First-principles data

r2SCAN+rVV10 run on SiF4 adsorbed on Si(111), with one CH3 on each top Si atom, coverage 0.87 per nm², intact finished: d_min(Si_ads···C_surf), nonbonded = 3.42 Å, largest adsorption-induced change in Si-F bond length = 0.002 Å
r2SCAN+rVV10 run on lone In atom on a substrate-free pristine InSe single layer (remark: this method missed its lab check; may not be converged) finished: binding energy at the global-minimum site with respect to the free atom, positive if bound = 1.10 eV, E_TS − E_free atom for penetration through the sheet = 0.72 eV, formation energy at the most stable site, referenced to bulk In = 1.54 eV, E_TS for penetration vs. bulk In = 3.37 eV
ωB97M-V//PBE0-D3(BJ) run on gaseous RuBr2 (remark: spin-orbit coupling is treated only roughly) finished: energy of the broken-symmetry triplet relative to the quintet = 78.5 kJ/mol
r2SCAN ΔSCF on r2SCAN+rVV10 geometries run on bare Rh(111), C atom (bonded to 3 H and Al, and to Rh of the surface) of intact adsorbed AlMeCl2, coverage 1.01 per nm² (remark: not checked against measurements) finished: core-level C 1s binding-energy shift (relative to C bonded to 3 H and Al in gaseous AlMeCl2, after adding the adsorbate-free surface's work function) = -1.67 eV, initial-state part of the C 1s shift (relative to C bonded to 3 H and Al in gaseous AlMeCl2, after adding the adsorbate-free surface's work function) = 1.38 eV, final-state (screening) part of the C 1s shift (relative to C bonded to 3 H and Al in gaseous AlMeCl2, after adding the adsorbate-free surface's work function) = -3.05 eV
r2SCAN run on a-In–Ga–Zn–O with cation ratio In:Ga:Zn = 2:1:2, O atom (bonded to 1 In, 1 Ga and 2 Zn; 2.86 Å from the defect) at an O vacancy holding one H (charge -1; as H on metal; the missing O was bonded to 1 In, 1 Ga and 1 Zn; nearest metals Ga at 1.8 Å, Zn at 2.0 Å, In at 2.5 Å, Zn at 3.0 Å and Zn at 3.3 Å) (remark: such values missed their lab check; a learned potential made the glass; it may ionize in a larger cell; metals trap two of the electrons, and in HSE06 such forms are almost never as stable as charge +1; includes a lasting rearrangement of the glass) finished: NQCC C_Q for ¹⁷O = -2.90 MHz, η (EFG) = 0.81
DD-PBE0 run on an O vacancy holding one H in amorphous In-Ga-Zn oxide (In:Ga:Zn = 5:1:6), mean over sites (remark: a learned potential made the glass; not checked against measurements; in r2SCAN it would probably ionise first at some sites) finished: minimum one-step migration barrier of H from a metal cation to a lattice oxygen, giving OH, in the +1 charge state = 1.16 eV, lowest E_m for one H jump from metal to metal, charge +1 = 1.37 eV
r2SCAN+rVV10 run on Nb substitutional at the Mo site of freestanding single-layer MoSi2N4 (remark: such values missed their lab check) finished: transition level ε(0/1−) measured from the VBM = 0.46 eV, transition level ε(0/1−) measured down from the CBM = 1.45 eV, absolute (0/-1) transition level (vacuum level = 0) = -5.02 eV
r2SCAN + one-dimensional multiphonon theory with HSE06 coupling run on baddeleyite-type HfO2, Co(Hf), μ_tot(q = +2) = 3 μB, μ_tot(q = +1) = 2 μB, q = +2 in a metastable atomic configuration (remark: the same atoms are lower as another defect; the spin is unsure; one charge would lose its carrier to a band; the host also self-traps holes; from an extrapolated curve; such values missed their lab check badly, and real capture can be far faster) finished: direct multiphonon hole capture cross-section at 300 K, charge state +1 = 3.4e-21 cm²
PBE0-D3(BJ) on r2SCAN+rVV10 geometries run on amorphous Si28B6P4O75 (BPSG, 3 B : 2 P : 14 Si), reaction P-O + H2O → P-OH + H-O of one molecule with one P-O bond, at a representative 1.57 Å P–O bond, attacked P coordinated by 4 O, leaving O by 1 P and 1 Si, P–O–Si angle 127° (remark: the glass is a bond-switching model) finished: calculated zone-centre energy gap of the cell prior to the molecule's arrival = 7.63 eV, calculated HOMO–LUMO gap of the reactant-complex cell at Γ = 7.56 eV, calculated product-state energy gap of the cell at the Gamma point = 7.75 eV
r2SCAN+rVV10 run on hydroxylated low-cristobalite SiO2(101) with 4.9 non-geminal silanols per nm², etch step (*O)3Si(OH) + HF(g) → (*O)2SiF(OH) + *OH (HF breaking the Si-O back bond), 1.63 nm^2 surface supercell finished: zero-point correction to the activation barrier from the adsorbed state = -0.06 eV, zero-point vibrational energy correction to the TS energy, with separated reactants as the zero of energy = 0.03 eV, ΔZPE of adsorption before reaction = 0.09 eV, change in zero-point energy from the separated reactants to the product = 0.11 eV
DD-PBE0 run on interstitial H in amorphous InGaZnO4 (cooling rate of 3 × 10¹² K/s), electron chemical potential at the CBM, ½H2 as the reservoir (remark: a learned potential made the glass; not checked against measurements; some of its traps are shallow in r2SCAN, and may ionise in a larger cell) finished: formation energy spread (1σ) over sites at charge -1 = 0.32 eV
HSE06 ΔSCF on r2SCAN geometries run on amorphous indium-zinc oxide (1:1 In:Zn), O atom (neighbours In at 2.10 Å (which has 6 O), In at 2.18 Å (5 O), In at 2.20 Å (6 O), In at 2.22 Å (6 O)), defect-free quenched configuration #1 (remark: not checked against measurements; a learned potential made the glass) finished: O 1s XPS binding energy shift vs. the mean over O atoms in the defect-free film = -0.04 eV
HSE06 on r2SCAN geometries run on a-In–Ga–Zn–O with cation ratio In:Ga:Zn = 1:3:2, O atom (bonded to 3 Ga and 1 Zn; 2.55 Å from the defect) at an O vacancy (charge +2; the missing O was bonded to 3 Ga; nearest metals Ga at 2.3 Å, Ga at 2.6 Å, Ga at 2.8 Å, Ga at 2.8 Å and Zn at 2.9 Å) (remark: such values missed their lab check; a learned potential made the glass) finished: NQCC C_Q for ¹⁷O = 2.39 MHz
r2SCAN-D4/SMD//B3LYP-D4 with no outer waters and a literature proton hydration energy run on solution-phase equilibrium [Cu(NO3)(H2O)5]⁺ ⇄ [Cu(NO3)(OH)(H2O)3] + H⁺ + H2O (solvent: water), ligand, in any protonation state: nitrate (remark: the same calculation in ωB97M-V/SMD missed its lab check; the method's mean absolute error on like measurements is 4.0 log units) finished: acidity constant pK_a at 25 °C = 4.5
transition-state theory on ωB97M-V//r2SCAN+rVV10 run on hydroxylated hexagonal La2O3(0001), with 10.0 OH per nm², etch step *La + *OH + HBr(g) → *La-Br + H2O(g) (HBr turning OH into H2O), 1.20 nm^2 surface supercell (remark: not checked against measurements; a higher saddle may lie on the way; a lower path may exist; the products lie above the transition state; the saddle covers only a later part of the step; the saddle may be that of another motion; the surface has many forms, and lower ones may exist; the surface is metastable, as it has a lower form) finished: log₁₀ k at 25 °C (k in s⁻¹, from the initial state) = -0.9, log₁₀ k at 250 °C (k in s⁻¹, from the initial state) = 5.1, log₁₀ k at 600 °C (k in s⁻¹, from the initial state) = 8.3
rev-vdW-DF2 run on the reaction cyclo[C(C(CH3)2)CHCHC(CH3)CHCH]* → cyclo[C(C(CH2)(CH3))CHCHC(CH3)CHCH]* + H* on Ru(0001) (remark: not checked against measurements) finished: energy change of the surface reaction, each species adsorbed on its own = -0.49 eV